Calculated properties

Compound	Space group	Functional	Result
AlCuYCa	F-43m	DFT-PBEsol	elastic constant C44 43.29 GPa; Drude plasma energy (mean over directions) 4.548 eV; resistivity times mean free path, ρλ (mean over directions) 12.35 10⁻¹⁶ Ω m²; Poisson's ratio (Hill average) 0.291; longitudinal speed of sound in a polycrystal 4.782 km/s; transverse speed of sound in a polycrystal 2.598 km/s
Sb4Se3	R-3m	rev-vdW-DF2	elastic constant C44 28.79 GPa; Poisson's ratio (Hill average) 0.263
RhLiCs2Br6	P-3m1	DFT-PBEsol	elastic constant C44 2.58 GPa; highest zone-centre vibration of the computed cell 289.5 cm⁻¹; Poisson's ratio (Hill average) 0.284; longitudinal speed of sound in a polycrystal 2.029 km/s; transverse speed of sound in a polycrystal 1.114 km/s; elastic Debye temperature 118.4 K
Ni5Cr	P4/mmm	MEAM (force field)	elastic constant C44 117.1 GPa; Poisson's ratio (Hill average) 0.307; longitudinal speed of sound in a polycrystal 5.844 km/s; transverse speed of sound in a polycrystal 3.086 km/s; elastic Debye temperature 460.5 K